ZrSnPtSe6 (P3m1) (+2% biaxial strain in the (0001) plane) was studied in HSE06+D3, where its lattice constant a equals 3.832 Å, its unit-cell parameter c equals 17.66 Å, its ρ equals 6.500 g cm⁻³, its avg. NN distance rNN equals 2.642 Å, its shortest Se nearest-neighbour distance equals 2.526 Å and its longest Se bond length in the first coordination shell equals 2.705 Å.

Na6H2ClF3 (#8) was studied in HSE, where its lattice constant a equals 17.90 Å, its unit cell dimension b equals 3.461 Å, its unit-cell parameter c equals 6.035 Å, its ρ equals 2.189 g cm⁻³, its avg. NN distance rNN equals 2.365 Å and its ∠(a, c) of the conventional cell equals 109.4 °.

Li12As2BiP (#44) was studied in r²SCAN, where its lattice constant a equals 4.417 Å, its unit cell dimension b equals 15.78 Å, its unit-cell parameter c equals 7.666 Å, its ρ equals 2.941 g cm⁻³, its avg. NN distance rNN equals 2.550 Å and its shortest Bi nearest-neighbour distance equals 2.650 Å.

Within HSE, NaP3O8 (#12) (-2% uniaxial deformation along [001]) is found to have a lattice constant a of 7.575 Å, a unit cell dimension b of 4.843 Å, a unit-cell parameter c of 7.334 Å, a ρ of 3.011 g cm⁻³, an avg. NN distance rNN of 1.601 Å and a shortest P nearest-neighbour distance of 1.461 Å.

Within r²SCAN, MgSiS3 (#15) is found to have a lattice constant a of 11.87 Å, a unit cell dimension b of 11.11 Å, a unit-cell parameter c of 6.204 Å, a ρ of 2.477 g cm⁻³, an avg. NN distance rNN of 2.189 Å and a ∠(a, c) of the conventional cell of 103.2 °.

K2NaYCl6 (#148) (under biaxial strain of -1.5% in the (0001) plane) was studied in HSE, where its lattice constant a equals 7.404 Å, its unit-cell parameter c equals 18.50 Å, its ρ equals 2.284 g cm⁻³, its avg. NN distance rNN equals 2.740 Å, its shortest Na nearest-neighbour distance equals 2.786 Å and its longest Na bond length in the first coordination shell equals 2.786 Å.

Within r²SCAN, D0a MoNi3 is found to have a lattice constant a of 4.198 Å, a unit cell dimension b of 4.976 Å, a unit-cell parameter c of 4.420 Å, a ρ of 9.785 g cm⁻³, an avg. NN distance rNN of 2.481 Å and a shortest interatomic distance involving Mo of 2.489 Å. In the lab, it shows a = 5.06 Å (oP8, on the paper's own axes).

YPd5Te (#123) was studied in r²SCAN, where its lattice constant a equals 4.181 Å, its unit-cell parameter c equals 7.353 Å, its ρ equals 9.672 g cm⁻³ and its avg. NN distance rNN equals 2.740 Å.